Calculated properties

At the PBE level, TiSSe in Imm2, No. 44 shows a density of states within about 0.4 eV of the Fermi level of 0.395 states/eV per atom.

According to PBEsol, AgPd6AuSn4 in C2/m, No. 12 (+2% biaxial strain in (001), no Poisson relaxation) has a density of states within about 0.4 eV of the Fermi level of 0.365 states/eV per atom, an energy relative to the unstrained cell of 12.33 meV/atom and a mean in-plane stress, positive in tension of 5.452 GPa.